First-principles data

Calculations on LaTlSe$_{2}$ in R$\bar{3}$m, #166 (temperature: 600, bands: hse06, carriers: holes, doping: 19) with r2SCAN's bands fitted to HSE06's (with spin-orbit coupling) yield a band gap of the bands used, in HSE06 with spin-orbit coupling of 2.05 eV.

With r2SCAN+U, we obtain for V$_{2}$ThCaO$_{8}$ in I$\bar{4}$, #82 a density of 5.52 g/cm³ and an energy above competing phases of 20 meV/atom.

Calculations on the AuSrBaSb (112) surface in P4/nmm, #129 with r²SCAN yield a surface energy of 0.5 J/m².

Calculations on ScZr6NbN8 in Fm-3m with isotropic Eliashberg theory in r2SCAN yield a superconducting temperature by isotropic Eliashberg theory in r2SCAN of 16.9 K.